Computed values

When a top Mg atom (originally bonded to 5 Cl) carrying 2 py (py = pyridine) on MgCl2 (10-14) (1.56 nm² slab cell) is calculated with r2SCAN+rVV10 (remark: a state may be metastable), the Mg Bader charge is 1.75 e, the total Bader charge of the ligands is 0.02 e, the Δz(Mg), outward positive is 1.05 Å, the d_min(Mg–surface) is 2.43 Å and the number of bonds still linking the Mg atom to the surface is 3. We ran r2SCAN on interstitial Mg in zinc-blende BP (space group F-43m) and found that its Bader charge on Mg for defect charge state q = +2 is 1.65 e and its Bader charge on Mg for defect charge state q = +1 is 1.64 e. We ran r2SCAN on Mg on B's site in cubic BAs (space group F-43m) and found that its Bader charge on Mg for defect charge state q = -1 is 1.56 e. When a Mg_{i} center in cubic Y2O3 is calculated with r2SCAN (remark: this charge state isn't settled), the Bader charge on Mg for defect charge state q = +2 is 1.70 e and the Bader charge on Mg for defect charge state q = 0 is 1.70 e. We ran r2SCAN on a Mg_{Ge} center in hexagonal GeO2 (remark: this charge state isn't settled) and found that its Bader charge on Mg for defect charge state q = +4 is 1.79 e, its Bader charge on Mg for defect charge state q = +3 is 1.76 e and its Bader charge on Mg for defect charge state q = -2 is 1.75 e. When a Mg_{i} center in hexagonal MoSi2 is calculated with r2SCAN (remark: this charge state isn't settled; may be far off, from a poor partition), the Bader charge on Mg for defect charge state q = +2 is 1.56 e and the Bader charge on Mg for defect charge state q = +1 is 1.56 e. When a top Mg atom (originally bonded to 5 F) carrying 1 DME (DME = 1,2-dimethoxyethane) on MgF2 (110) (1.58 nm² slab cell) is calculated with r2SCAN+rVV10, the Mg Bader charge is 1.79 e, the total Bader charge of the ligands is 0.03 e, the Δz(Mg), outward positive is 0.14 Å, the d_min(Mg–surface) is 1.98 Å and the number of bonds still linking the Mg atom to the surface is 5. We ran r2SCAN+rVV10 on a top Mg atom (originally bonded to 5 O) carrying 1 acac (the surface has 1 H on its O atoms) on bare (100) facet of MgO (1.41 nm² slab cell) and found that its Mg Bader charge is 1.75 e, its total Bader charge of the ligands is -0.92 e, its Δz(Mg), outward positive is 0.15 Å, its d_min(Mg–surface) is 2.03 Å and its number of bonds still linking the Mg atom to the surface is 5. We ran r2SCAN on a Mg_{Al} center in Al7InN8 (space group No. 8) (ordered alloy, Wyckoff position 2a, coordinated by 4 N at an average distance of 1.91 Å) and found that its Bader charge on Mg for defect charge state q = -1 is 1.69 e. When a Mg_{i} center in ceria (CeO2) is calculated with r2SCAN, the Bader charge on Mg for defect charge state q = +2 is 1.73 e. When interstitial Mg in diamond-cubic Ge (space group Fd-3m) is calculated with r2SCAN, the Bader charge on Mg for defect charge state q = +2 is 1.64 e. When interstitial Mg in In3AlAs4 (space group P-43m) (an ordered alloy) is calculated with r2SCAN+rVV10, the Bader charge on Mg for defect charge state q = +2 is 1.63 e. When a Mg_{i} center in Al7BN8 (space group No. 8) (ordered alloy) is calculated with r2SCAN (remark: may be far off, from a poor partition), the Bader charge on Mg for defect charge state q = +2 is 1.69 e. When a Mg_{Ta} center in B-Ta2O5 (space group No. 15) is calculated with r2SCAN (remark: this charge state isn't settled), the Bader charge on Mg for defect charge state q = +1 is 1.78 e, the Bader charge on Mg for defect charge state q = 0 is 1.77 e and the Bader charge on Mg for defect charge state q = -3 is 1.77 e. We ran r2SCAN on a Mg_{i} center in GaInZnO4 (space group No. 160) and found that its Bader charge on Mg for defect charge state q = +2 is 1.73 e. When a Mg_{Al} center in AlN is calculated with r2SCAN, the Bader charge on Mg for defect charge state q = -1 is 1.69 e. We ran r2SCAN on a Mg_{i} center in monoclinic HfO2 (space group No. 14) (remark: the guest may have taken a host atom's site; this charge state isn't settled) and found that its Bader charge on Mg for defect charge state q = -2 is 1.74 e. We ran r2SCAN on interstitial Mg in alpha-Ga2O3 (space group R-3c) and found that its Bader charge on Mg for defect charge state q = +2 is 1.73 e. We ran r2SCAN on a Mg_{i} center in polar orthorhombic ZrO2 (remark: this charge state isn't settled) and found that its Bader charge on Mg for defect charge state q = -2 is 1.72 e.